DFT results

Task: estimate the RPBE//rev-vdW-DF2 result for the elementary step Al(CH₃)Cl₂* + * → AlCl₂* + CH₃* on Ru(0001) (remark: no saddle, as the path falls straight to the products).
Answer: maximum energy along the proposed reaction path, relative to the gas-phase reactant -0.88 eV

Task: estimate the rev-vdW-DF2 result for the elementary reaction SiH₂I₂* → SiHI₂* + H* on the Si-terminated (111) surface of C54-phase TiSi₂ at a preadsorbed Ti coverage of 17.6 nm⁻² (1.36 nm² cell) (remark: this method missed its lab check on clean surfaces' barriers; no saddle, as the path falls straight to the products; a reactant or product has no intact minimum; further bonds break past the saddle).
Answer: maximum energy along the proposed reaction path, relative to the gas-phase reactant -4.59 eV

Task: estimate the RPBE//rev-vdW-DF2 result for SiBr₄* dissociation to SiBr₃* + Br* at the (321) surface of molybdenum (remark: it probably has a faster way to split; no saddle, as the path falls straight to the products; a reactant or product has no intact minimum).
Answer: maximum energy along the proposed reaction path, relative to the gas-phase reactant -1.12 eV

Q: What does optB88-vdW//rev-vdW-DF2 give for the reaction Zn(C2H5)2* → Zn(C2H5)* + C2H5* on Rh(111) (remark: the same calculation in rev-vdW-DF2 missed its lab check; it probably has a faster way to split; no saddle, as the path falls straight to the products; a reactant or product has no intact minimum)?
A: The maximum energy along the proposed reaction path, relative to the gas-phase reactant is -1.44 eV.

Q: What does r2SCAN+rVV10//rev-vdW-DF2 give for *Si₃H₈ → *SiH₃SiH₂SiH₂ + *H on Mo₅Si₃(110) (Si-terminated) (remark: the same calculation in rev-vdW-DF2 missed its lab check; it probably has a faster way to split; no saddle, as the path falls straight to the products; a reactant or product has no intact minimum; further bonds break past the saddle)?
A: The maximum energy along the proposed reaction path, relative to the gas-phase reactant is -2.15 eV.

Q: What does RPBE//rev-vdW-DF2 give for the reaction O2* → 2 O* on Al-terminated RuAl(100) precovered with 16.7 O per nm² (1.07 nm² cell) (remark: the layer has a lower arrangement that the search missed; the barrier may be too high, as the path starts above the reactants' lowest state; the surface itself rearranges; counts from the reactant's rearranged layer; the top may be too high, as its layer is in a higher form than the reactant's; any barrier to entering the layer is left out; no saddle was found on the path)?
A: The maximum energy along the proposed reaction path, relative to the gas-phase reactant is -1.14 eV.